{"compound": "dihafnium silicide(101)", "space_group": "I4/mcm", "system": "10.0 Å film", "method": "PBE", "work function [eV]": 3.44}
{"compound": "intermetallic RuCoAl4(11-20)", "space_group": "R-3m", "system": "4.1 Å film", "method": "PBEsol", "work function [eV]": 4.31}
{"compound": "TiSSe", "space_group": "P3m1", "system": "2D form, 5 layers", "method": "LDA", "remark": "doubtful", "work function [eV]": 5.70}
{"compound": "TiTaGe2Si2", "space_group": "C2", "system": "(100) surface, 4.3 Å film", "method": "r2SCAN", "work function [eV]": 4.35}
{"compound": "VW2Ge2Si4(010)", "space_group": "Fmmm", "system": "12.0 Å film", "method": "PBE", "work function [eV]": 4.34}
{"compound": "PdNb2S6", "space_group": "C2/m", "system": "sheet, 2 layers", "method": "LDA", "work function [eV]": 5.85}
{"compound": "titanium niobium silicide TiNbSi4", "space_group": "Amm2", "system": "(010) slab, 7.0 Å film", "method": "RPBE", "work function [eV]": 4.44}
{"compound": "AlBP2", "system": "Zn substitutional on Al in a sheet, 1 in 8", "method": "PBE", "work function [eV]": 5.08}